First-principles data

Formula	Case	Method	Remark	¹⁴N quadrupole coupling constant e²qQ/h [MHz]
h-boron nitride	defect pair of B-site Si and the B vacancy, at the measured lattice, charge -3, spin 1/2, about C1 symmetry, nucleus: N with 2 B at 1.41 to 1.45 Å and 1 Si at 1.71 Å, 1.71 Å from the atom with the most spin	DD-PBE0 on HSE06 geometries	the sign means little, as η is near 1	-0.42
aluminium nitride (AlN)	defect pair of Al-site Zr and the N vacancy, charge 0, spin 1, about Cs symmetry, nucleus: N with 4 Al at 1.87 to 1.91 Å, 3.56 Å from the atom with the most spin, mean of 2 alike	DD-PBE0 on HSE06 geometries	the sign means little, as η is near 1	-0.15